Calculated properties

gas-phase reaction Mo(CO)5(PH3) → Mo(CO)5 + PH3 | a collision-limit estimate on ωB97M(2)//PBE0-D3(BJ) (remark: not checked against measurements) | log₁₀ of the upper-bound high-pressure-limit rate coefficient in s⁻¹ at 200 °C: 1.0 | log₁₀ of the upper-bound high-pressure-limit rate coefficient in s⁻¹ at 300 °C: 3.9 | log₁₀ of the upper-bound high-pressure-limit rate coefficient in s⁻¹ at 400 °C: 5.9
near-interface P_C in SiO$_2$/4H-SiC (polar faces), in 4H-SiC, 1.2 Å from Si-face SiO$_2$/4H-SiC(0001) interface 1, site coordinated by 4 Si | DFT-HSE06 (remark: one site in one model; its depth differs with its charge) | net spin moment of the cell at charge -1: 0.00 Bohr magnetons | minimum bond length at the P atom (P–Si bond), charge state -1: 2.185 Å | IAO atomic charge of P for the defect in charge state -1: -0.33 e
titanium carbide (No. 225), cleavage fracture on (210) planes, interlayer spacing 0.97 Å at the cut, mixed Ti/C termination on both faces | DFT-r2SCAN (remark: not checked against measurements) | rigid W$_{sep}$ (both faces together, unrelaxed): 6.75 J/m2 | ideal cleavage strength (rigid separation): 44.2 GPa | opening δ at σ$_{max}$: 0.55 Å | unrelaxed cleavage energy per broken bond: 1.47 eV
bare β-Si3N4(0001), surface Si atom (bonded to 3 N, and to C of the adsorbate; 0.2 Å below the adsorbate-free surface's top heavy atom) beside intact adsorbed RuCp2, coverage 0.67 per nm² | PBEsol ΔSCF on r²SCAN+rVV10 geometries (remark: its lab check passed, but had no case like this; the surface is metastable, as it has a lower form; partly dissociated, with a bond stretched by over 18%) | ΔBE(Si 2p3/2) vs. the substrate peak: -0.71 eV
Si–Si bond cleavage in the silicon cluster model SiH$_3$-SiH$_3$ by OH⁻ in aqueous solution, 6 additional explicit water molecules, 1 M etchant, associative mechanism | B3LYP-D4/C-PCM (remark: this method missed its lab check) | increase in Gibbs energy at 25 °C across the pair of points setting the barrier in ωB97M-V: 57.6 kJ mol⁻¹
a-In–Ga–Zn–O with cation ratio In:Ga:Zn = 2:1:3, O atom (bonded to 1 In and 2 Zn; 2.63 Å from the defect) at interstitial H (charge +1; as a hydroxyl; nearest metals Ga at 2.2 Å, Zn at 2.4 Å, Zn at 2.6 Å, Ga at 2.9 Å and In at 2.9 Å) | HSE06 on r²SCAN geometries (remark: such values missed their lab check; a learned potential made the glass) | ¹⁷O quadrupolar coupling constant C_Q: 5.06 MHz
α-cristobalite SiO$_2$(101) with a single-silanol density of 4.9 nm⁻², reaction O-H* + GeCl4 + NMe3 → O-GeCl3* + NMe3·HCl (first ligand exchange), lateral cell size 1.63 nm² | r²SCAN+rVV10 | μ$_{after}$ − μ$_{before}$ for the surface in this step (per cell, outward component, without any gaseous product): 0.15 e Å
gaseous GeF4(NMe3), name: tetrafluoro(trimethylamine)germanium | binary-encounter-Bethe (BEB) theory on G0W0 levels//ωB97X-D3(BJ) (remark: not checked against measurements) | electron-impact TICS at 12 eV: 0.00300 Å² | electron-impact TICS at 15 eV: 0.391 Å² | electron-impact TICS at 20 eV: 3.43 Å² | electron-impact TICS at 30 eV: 9.15 Å² | electron-impact TICS at 50 eV: 14.9 Å² | electron-impact TICS at 70 eV: 16.9 Å²
Ti substituting for Al at the coincidence interface of NiAl(110) with bcc Ta(110), solute substituted into the most open Al site, one per 0.70 nm², 2:3 surface cells matched, rotation angle 0°, Ta strains 0.1% and 0.1% | DFT-r2SCAN (remark: not checked against measurements; an idealized interface, with no sites tried inside the Ta) | ΔE$_{seg}$ from a substitutional site in bulk NiAl (negative = attractive): 0.15 eV
hydroxylated monoclinic ZrO2(001), with 7.5 bridging OH per nm², surface O atom (bonded to H and 2 Zr, and to Al of the adsorbate; 0.1 Å above the adsorbate-free surface's top heavy atom) beside the adsorbed product of the step O-H* + AlMe2Cl → O-AlMeCl* + CH4, coverage 0.93 per nm² | r²SCAN ΔSCF on r²SCAN+rVV10 geometries (remark: its lab check passed, but had no case like this; the product may have lower forms) | O 1s BE (vs. E$_{vac}$ of the adsorbate-free surface, one-point calibration to experiment): 537.15 eV | ΔBE(O 1s) vs. the substrate peak: 2.12 eV | initial-state contribution to the substrate-referenced oxygen 1s binding-energy shift: 0.81 eV | core-hole screening contribution to the O 1s BE shift relative to the substrate signal: 1.31 eV
a-In–Ga–Zn–O with cation ratio In:Ga:Zn = 2:1:2, O atom (bonded to 3 In and 1 Zn; 3.40 Å from the defect) at interstitial H (charge -1; as a hydroxyl; nearest metals In at 2.6 Å, Zn at 2.6 Å, Zn at 2.6 Å, In at 2.7 Å and In at 2.8 Å) | DFT-r2SCAN (remark: such values missed their lab check; a learned potential made the glass; it may ionize in a larger cell; metals trap two of the electrons, and in HSE06 such forms are almost never as stable as charge +1) | ¹⁷O quadrupolar coupling constant C_Q: -3.54 MHz | electric-field-gradient (EFG) asymmetry η: 0.64
Cr at the [0001] Σ13 (31$\bar{4}$0) symmetric tilt grain boundary in hcp Ru, 1 solute atom per 0.83 nm² | RPBE (remark: only its sign in r2SCAN was checked against measurements; the host has moments that may be an artifact) | Rice-Wang strengthening energy per solute atom (positive = strengthening, negative = embrittling), solute in its most stable site on either fracture surface: 0.29 eV